First-principles data

Compound; Symmetry; Functional; Result
monoclinic Cs4H2BrCl; No. 10; r2SCAN+rVV10; energy offset between the first and second valence bands 0.09 eV
monoclinic PbIBr2; No. 12; HSE; "computed direct band gap 2.65 eV; computed energy gap including spin-orbit interaction 2.36 eV; computed minimum vertical band gap in the presence of SOC 2.39 eV"
Y2Ti2Ge2N; I4/mmm; r²SCAN; "number of 4d electrons per yttrium atom in filled states 2.0; occupied Y 4d band center relative to the Fermi level -2.58 eV; number of 3d electrons per titanium atom in filled states 2.7; occupied Ti 3d band center relative to the Fermi level -2.52 eV; number of 4s electrons per germanium atom in filled states 1.4; occupied Ge 4s band center relative to the Fermi level -9.00 eV"
orthorhombic Y3ZnSn2; No. 62; r²SCAN; "Y-4d N(EF) per eV per Y atom 0.84; Zn-3d N(EF) per eV per Zn atom 0.011; Sn-5s N(EF) per eV per Sn atom 0.007; Sn-5p N(EF) per eV per Sn atom 0.11"
tetragonal Sr4SbSe2Cl; No. 139; HSE; "computed direct band gap 1.72 eV; computed energy gap including spin-orbit interaction 1.55 eV; computed minimum vertical band gap in the presence of SOC 1.57 eV"
monoclinic InPuCl4; No. 15; r2SCAN+U; formation energy from the elements -1.93 eV/atom
trigonal Ti2Nb4Mo3; No. 164; r²SCAN; DOS at the Fermi level 1.21 per eV per atom
Pd4Au4Bi; I4/mmm; r²SCAN; "Re εr at 633 nm wavelength -8.5; imaginary part of the dielectric function at 633 nm 19"
monoclinic Ti4V4Mo3; No. 12; r²SCAN; "rigidity modulus 51.5 GPa; Young modulus 139 GPa; Poisson's ratio 0.35; crystallographic density Dx 6.74 g/cm3; incompressibility K 149 GPa; universal elastic anisotropy index 0.38"
rhombohedral Sc4CoCu2Zn; No. 166; r²SCAN; "logarithmic volume derivative of the magnetic moment 2.38; incompressibility K 89.7 GPa"
tetragonal Mg30CrSnO32; No. 123; r2SCAN+U; average volume per atom 9.6 Å3/atom
monoclinic HgN2Br2; No. 12; HSE; "computed direct band gap 4.12 eV; computed energy gap including spin-orbit interaction 3.98 eV; computed minimum vertical band gap in the presence of SOC 4.06 eV"